Simulation summary

* aqueous species PdI(H2O)3⁺, four-coordinate square planar, total spin 0: ωB97M-V/SMD//B3LYP-D4 with no outer waters q$_{IAO}$(Pd) 0.86 e, IAO atomic charge of the iodine ligand -0.44 e, IAO charge per coordinated H2O (avg.) 0.19 e, partial charge on the most positive H atom from intrinsic atomic orbital analysis 0.454 e